First-principles data

Calculations on monoclinic Ac1 B2 O6 Y1 in C2/c, monoclinic with hybrid DFT (HSE06) yield a theoretical Eg of 6.5 eV.

With hybrid DFT (HSE06), we obtain for C13H9NOS in P21 a theoretical Eg of 3.3 eV.